DFT results

Task: estimate the ωB97X-D3(BJ) result for the encounter complex of ZrCl₄ and CH₃CH(CH₃)OH in the gas-phase protolysis yielding Zr(CH₃CH(CH₃)O)Cl₃ and HCl (2S+1 = 1).
Answer: H–Cl separation for the bond created by the reaction 2.67 Å and H-Cl Mayer bond order (bond formed by the reaction) 0.00

Task: estimate the self-consistent HSE06 on r2SCAN+rVV10 geometries result for a T-phase (P4mm) BaTiO₃ (001) layer between two grounded Ag (001) contacts (17 cation monolayers, TiO₂ terminal planes, fcc Ag metal strained in-plane to the ferroelectric, atomically sharp single-domain model) (remark: not checked against measurements; sensitive to the k-mesh; sensitive to spin; carriers spilled into the film in r2SCAN+rVV10, so barriers and fields reflect a pinned band edge, not the interface; a hybrid is unreliable in the metal).
Answer: internal electric field along the film normal (positive along the polarization) 0.6 MV/cm